Calculated properties

| compound | symmetry | theory | remark | energy of mixing from PtTe2 and PtSe2 in the Pnma structure [meV/atom] |
|---|---|---|---|---|
| Pt4Te3Se5 | Pm | MS1 | doubtful: it includes the strain energy of another functional's geometry | 4.886 |
| Pt2TeSe3 | Pmc2_1 | MS1 | doubtful: it includes the strain energy of another functional's geometry | -8.075 |